{"formula": "AlCu2Dy", "sg": "P63/mmc", "xc": "r²SCAN", "electrical resistivity due to phonon scattering at 300 K in the direction of highest conductivity (r²SCAN plus any spin-orbit coupling correction) [μΩ-cm]": 17.71}
{"formula": "ZrSc2N3", "sg": "Immm", "xc": "r²SCAN", "electrical resistivity due to phonon scattering at 300 K in the direction of highest conductivity (r²SCAN plus any spin-orbit coupling correction) [μΩ-cm]": 10.44}
{"formula": "Al3Ag2La", "sg": "P6/mmm", "xc": "r²SCAN", "electrical resistivity due to phonon scattering at 300 K in the direction of highest conductivity (r²SCAN plus any spin-orbit coupling correction) [μΩ-cm]": 17.28}
{"formula": "RhV2C", "sg": "P63/mmc", "xc": "r²SCAN", "electrical resistivity due to phonon scattering at 300 K in the direction of highest conductivity (r²SCAN plus any spin-orbit coupling correction) [μΩ-cm]": 20.57}
{"formula": "Zn5Sr", "sg": "P6/mmm", "xc": "r²SCAN", "electrical resistivity due to phonon scattering at 300 K in the direction of highest conductivity (r²SCAN plus any spin-orbit coupling correction) [μΩ-cm]": 11.29}
{"formula": "Sc6AsS3", "sg": "C2/m", "case": "spin-orbit: if heavy", "xc": "r²SCAN", "electrical resistivity due to phonon scattering at 300 K in the direction of highest conductivity (r²SCAN plus any spin-orbit coupling correction) [μΩ-cm]": 27.92, "ratio of worst-direction to best-direction resistivity in r2SCAN, after any SOC correction": 1.77, "phonon-limited resistivity at 77 K from the Ziman formula (r2SCAN, including any spin-orbit correction) [μΩ-cm]": 4.33, "temperature coefficient of the phonon-limited resistivity at 300 K [% per K]": 0.379, "Drude relaxation time at 300 K (r2SCAN, with any spin-orbit correction) [fs]": 22.8, "plasma frequency ωp (r²SCAN, with any spin-orbit correction) [eV]": 2.50}
{"formula": "Zn2Ag10La", "sg": "Fmmm", "xc": "r²SCAN", "electrical resistivity due to phonon scattering at 300 K in the direction of highest conductivity (r²SCAN plus any spin-orbit coupling correction) [μΩ-cm]": 15.54}
{"formula": "Ca2Pd2Ag", "sg": "Immm", "xc": "r²SCAN", "electrical resistivity due to phonon scattering at 300 K in the direction of highest conductivity (r²SCAN plus any spin-orbit coupling correction) [μΩ-cm]": 5.91}
{"formula": "Ni2TiIn", "sg": "Fm-3m", "xc": "r²SCAN", "electrical resistivity due to phonon scattering at 300 K in the direction of highest conductivity (r²SCAN plus any spin-orbit coupling correction) [μΩ-cm]": 55.53}
{"formula": "AlNbTiC", "sg": "P-3m1", "xc": "r²SCAN", "electrical resistivity due to phonon scattering at 300 K in the direction of highest conductivity (r²SCAN plus any spin-orbit coupling correction) [μΩ-cm]": 14.21}
{"formula": "Zr4AlN3", "sg": "P63/mmc", "xc": "r²SCAN", "electrical resistivity due to phonon scattering at 300 K in the direction of highest conductivity (r²SCAN plus any spin-orbit coupling correction) [μΩ-cm]": 57.93}
{"formula": "B1 titanium carbide", "xc": "r²SCAN", "electrical resistivity due to phonon scattering at 300 K in the direction of highest conductivity (r²SCAN plus any spin-orbit coupling correction) [μΩ-cm]": 11.70}
{"formula": "TiNbC2", "sg": "R-3m", "case": "spin-orbit: if heavy", "xc": "r²SCAN", "electrical resistivity due to phonon scattering at 300 K in the direction of highest conductivity (r²SCAN plus any spin-orbit coupling correction) [μΩ-cm]": 18.11, "ratio of worst-direction to best-direction resistivity in r2SCAN, after any SOC correction": 1.06, "phonon-limited resistivity at 77 K from the Ziman formula (r2SCAN, including any spin-orbit correction) [μΩ-cm]": 1.41, "phonon-limited TCR at 300 K (r2SCAN, including any SOC correction) [% per K]": 0.465, "Drude relaxation time at 300 K (r2SCAN, with any spin-orbit correction) [fs]": 7.4, "plasma frequency ωp (r²SCAN, with any spin-orbit correction) [eV]": 5.92}
{"formula": "Sc4Se3S2", "sg": "C2/m", "xc": "r²SCAN", "electrical resistivity due to phonon scattering at 300 K in the direction of highest conductivity (r²SCAN plus any spin-orbit coupling correction) [μΩ-cm]": 47.13}
{"formula": "AlZr4Ge7", "sg": "I-4m2", "xc": "r²SCAN", "electrical resistivity due to phonon scattering at 300 K in the direction of highest conductivity (r²SCAN plus any spin-orbit coupling correction) [μΩ-cm]": 22.38}
{"formula": "GaAgLi2", "sg": "F-43m", "case": "spin-orbit: if heavy", "xc": "r²SCAN", "electrical resistivity due to phonon scattering at 300 K in the direction of highest conductivity (r²SCAN plus any spin-orbit coupling correction) [μΩ-cm]": 8.15, "ratio of worst-direction to best-direction resistivity in r2SCAN, after any SOC correction": 1.00, "phonon-limited resistivity at 77 K from the Ziman formula (r2SCAN, including any spin-orbit correction) [μΩ-cm]": 1.33, "phonon-limited TCR at 300 K (r2SCAN, including any SOC correction) [% per K]": 0.370, "Drude relaxation time at 300 K (r2SCAN, with any spin-orbit correction) [fs]": 10.0, "plasma frequency ωp (r²SCAN, with any spin-orbit correction) [eV]": 7.75}